| Compound | Symmetry | System | Theory | Total spin moment m_s of the cell [μ_B] | Maximum local spin moment [μ_B] |
|---|---|---|---|---|---|
| Ga7PAs4Sb2 | Cm | neutral As-on-Ga antisite (site 5 of 7), 42-atom cell | HSE03 | 0.007 | 0.000 |
| MgZn3O4 | Amm2 | neutral zinc-site vacancy (site 1 of 2), 32 atoms per supercell | DFT (PBE) | 1.91 | 0.299 |